Computed values

At the PBEsol level, a slab cut parallel to the (110) plane of Mn$_2$NiPd (ca. 8 Å thick, in the ordered crystal's own setting, outermost Mn sites occupied by V) shows a mean density of states in a window of roughly ±0.2 eV centred on E$_F$ of 1.222 states/eV per atom, a spin polarization ratio near the Fermi energy of 32.11 % and a maximum atom-resolved spin moment of 3.397 μB. According to RPBE, substitutional oxygen on the nitrogen site (O$_{\mathrm{N}}$) (next to 1 P) in orthorhombic N$_3$PTi (space group Amm2, #38) (1/18 substitution) (remark: doubtful: it includes the strain energy of another functional's geometry) has a substitution energy of -2.51 eV. According to RPBE, W (space group Im-3m) has a mean density of states in a window of roughly ±0.4 eV centred on E$_F$ of 0.480 states/eV per atom. At the PBE level, an isolated sheet of 1T-HfSe$_2$ (N = 3 layers) shows an electron affinity (EA) of 5.03 eV.